DFT results

DFT (PBEsol) predicts that a free-standing 2D crystal of HfSeTe (P3m1, no. 156) (2 layers) (remark: doubtful) has a work function of 4.9 eV. PBE+D3(BJ) gives Si₂N₂O (110) (Cmc2₁, no. 36) (4.7 Å film) an ionization energy of 6.8 eV. PBE+D3(BJ) gives a substitutional antimony impurity at the phosphorus site (Sb_P) in wurtzite AlP (P6₃mc, no. 186) (1 in 18) (remark: doubtful: it includes the strain energy of another functional's geometry) a substitution energy of 1.5 eV. PBE0 predicts that a neutral niobium vacancy (V_Nb) in NbRbSe₃ (Pm, no. 6) (30-atom cell) (remark: doubtful) has a net spin moment of the cell of 0.000 μB and a largest spin moment on one atom of 0.000 μB. MACE-MPA-0 (machine-learned potential) gives Pd₈SbI (P4̄, no. 81) a volume of 18 Å³/atom. DFT (PBEsol) gives CuCo (112̄0) (P6̄m2, no. 187) (4.9 Å film) a density of states within about 0.2 eV of the Fermi level of 1.163 states/eV per atom and a largest spin moment on one atom of 1.819 μB. SevenNet-0 (machine-learned potential) gives Fe₄TeSeO₁₂ (Cmmm, no. 65) a transverse speed of sound in a polycrystal of 3.978 km/s and an elastic Debye temperature of 597.3 K. DFT (PBE) gives GaB₃P₄ (P4̄3m, no. 215) a formation energy of -0.2 eV/atom. DFT (PBEsol) predicts that a neutral S vacancy (site 1 of 2) in a sheet of Ga4TeSeS2 (32-atom cell) (remark: doubtful) has an ionization energy of 5.6 eV. vdW-DF2 predicts that a neutral sulfur vacancy (V_S) in a sheet of GaS (36-atom cell) has an electron affinity of 5.0 eV. DFT (PBE) gives CrTiN₂ (110) (P4/mmm, no. 123) (4.2 Å film) a net magnetic moment of 0.7 μB/atom. r2SCAN+rVV10 predicts that a free-standing 2D crystal of AuI (P4₂/ncm, no. 138) (1 layer) has an ionization energy of 5.1 eV. HSE06@PBE predicts that Na₂Te (110) (Fm3̄m, no. 225) (12.9 Å film) has a computed band gap of 2.7 eV. WC gives a neutral P interstitial in Ga3AlP2As2 (R3m) (32-atom cell) (remark: doubtful: the moment doesn't fit the electron count, so bands are partly filled on this k-mesh) a net spin moment of the cell of 0.596 μB and a largest spin moment on one atom of 0.115 μB. r2SCAN meta-GGA gives InAu₃ (Fmmm, no. 69) a density of states within about 0.4 eV of the Fermi level of 0.266 states/eV per atom. DFT (PBEsol) predicts that Ni₃Fe₂Mn (110) (Pmmm, no. 47) (6.1 Å film) has a surface energy of 2.4 J/m2. DFT (PBE) predicts that the (010) surface of CrNiTe2 (Imm2) (11.4 Å film) has a mean distance to the nearest neighbour of 2.626 Å, a distance between the film's outermost nuclei of 11.13 Å and a shortest distance between two atoms of 2.580 Å. MACE-MPA-0 (machine-learned potential) gives orthorhombic CaCl₂ (001) (Pnnm, no. 58) (6.2 Å film) (remark: doubtful) a surface energy of 0.4 J/m2. EAM (force field) gives Pd₃ZrCu₄ (Im3̄m, no. 229) a volume of 14 Å³/atom. HSE06@PBE predicts that PbFCl-type BaFI (100) (6.9 Å film) has a computed band gap of 4.1 eV. DFT (PBE) gives Si₃GeSn₂ (100) (Imm2, no. 44) (8.3 Å film, hydrogen-capped) an electron affinity of 3.7 eV. rVV10 predicts that a substitutional phosphorus impurity at the selenium site (P_Se) in pyrite-type PdSe₂ (1 in 16) has a density of states within about 0.4 eV of the Fermi level of 0.571 states/eV per atom. optB88-vdW predicts that the (001) surface of ZrGeO4 (I41/a) (13.2 Å film) has an electron affinity of 3.8 eV. optB86b-vdW gives CdSnTe₂ (112̄0) (R3̄m, no. 166) (8.9 Å film) an electron affinity of 4.4 eV. r2SCAN meta-GGA predicts that a free-standing 2D crystal of MoSTe (remark: doubtful) has an electron affinity of 4.1 eV. DFT (PBE) predicts that a sheet of MnP2SnS6 has a net magnetic moment of 0.5 μB/atom. DFT (PBE) predicts that Sn substituting for In (site 4 of 5) in In5GaP6 (P3m1) (6.67% Sn) has a lattice constant a of 4.185 Å, a lattice constant c of 20.37 Å, a mean distance from the doped site to its 4 nearest neighbours of 2.587 Å and a change in volume per atom of 0.914 %. MACE-MPA-0 (machine-learned potential) gives FeMnRu₂La₄Si₄ (I4̄2m, no. 121) a formation energy of -0.7 eV/atom. DFT (PBE) gives NbScY₂O₇ (Cm, no. 8) a lowest optical phonon at the zone centre (negative if imaginary) of 89.95 cm⁻¹. DFT-LDA gives NiPdSi₂ (001) (P2₁/m, no. 11) (11.7 Å film) a density of states within about 0.2 eV of the Fermi level of 0.413 states/eV per atom. r2SCAN meta-GGA gives a substitutional nitrogen impurity at the carbon site (N_C) in Sn₂CGe (Pmn2₁, no. 31) (1 in 8) (remark: doubtful: it includes the strain energy of another functional's geometry) a substitution energy of -0.5 eV. DFT (PBEsol) predicts that Sn₄CuAu₃ (100) (C2/m, no. 12) (5.4 Å film) has a work function of 4.6 eV.